Computed values

| crystal | symmetry | system | experimental value | functional | vacuum work function [eV] |
|---|---|---|---|---|---|
| Ni6YGe4(11-26) slab | R-3m | - | - | DFT-r2SCAN | 4.1 |
| Mn2Fe5Al | R-3m | (10-17) surface | - | DFT-r2SCAN | 3.7 |
| Al3PdNb2(11-22) slab | P6_3/mmc | - | - | DFT-r2SCAN | 4.3 |
| AlCo2Fe2(103) slab | I4/mmm | - | - | DFT-r2SCAN | 4.3 |
| Zr5Ge3B(10-10) slab | P6_3/mcm | - | - | DFT-r2SCAN | 4.4 |
| ZnNb8(210) slab | I4/mmm | - | - | DFT-r2SCAN | 3.9 |
| Pt4YCa3(100) slab | I4/mmm | - | - | DFT-r2SCAN | 3.1 |
| L12 ScPt3 | Pm-3m | (110) surface | - | DFT-r2SCAN | 4.5 |
| Ca13Al14 | C2/m | (100) surface | - | DFT-r2SCAN | 3.4 |
| SnPb3Zr5(11-20) slab | P6_3/mcm | - | - | DFT-r2SCAN | 3.9 |
| Pt5Si2(100) slab | C2/c | - | - | DFT-r2SCAN | 5.1 |
| CeMgGa3 | I-4m2 | (112) surface | - | r2SCAN+rVV10 | 4.0 |
| BaAu2Zn2 | I4/mmm | (001) surface | - | r2SCAN+rVV10 | 2.1 |
| Sc4CN(11-1) slab | P2/m | - | - | DFT-r2SCAN | 3.0 |
| Rh5NbTi6(123) slab | Immm | - | - | DFT-r2SCAN | 4.3 |
| scandium disilicide(105) slab | I4_1/amd | - | - | DFT-r2SCAN | 4.3 |
| CaNi3Al2 | Cmmm | (100) surface, no spin | - | DFT-r2SCAN | 3.8 |
| AuMg2(100) slab | Pnma | - | - | DFT-r2SCAN | 3.5 |
| Ni4LaSi(130) slab | Cmmm | without spin polarization | - | DFT-r2SCAN | 3.9 |
| Ba5Pd3 | C2/m | (130) surface | - | DFT-r2SCAN | 2.2 |
| TaNiP2 | Pnma | (011) surface, no spin | - | DFT-r2SCAN | 5.3 |
| SnRhTb(10-10) slab | P-62m | - | - | DFT-r2SCAN | 3.5 |
| gold(211) slab | - | - | Au (Fm-3m): work function 5.1 eV (photoelectric) | DFT-r2SCAN | 5.1 |
| Zn2ZrHf(331) slab | Fm-3m | - | - | DFT-r2SCAN | 3.9 |
| Al4Nb2Sc(101) slab | I4/mmm | - | - | DFT-r2SCAN | 4.5 |
| ZnSc2O(21-34) slab | R-3m | - | - | DFT-r2SCAN | 3.1 |
| ZnBePtRh(210) slab | F-43m | - | - | DFT-r2SCAN | 4.5 |
| Al2Au3Sr3(010) slab | Cmcm | - | - | DFT-r2SCAN | 2.4 |
| ZnAl2 | P-3m1 | (01-12) surface | - | DFT-r2SCAN | 4.1 |
| NbTa(211) slab | Pm-3m | - | - | DFT-r2SCAN | 3.8 |
| Fe4Ir3 | C2/m | (010) surface | - | DFT-r2SCAN | 4.9 |
| PdTb6Se5(10-1) slab | C2/m | - | - | DFT-r2SCAN | 2.9 |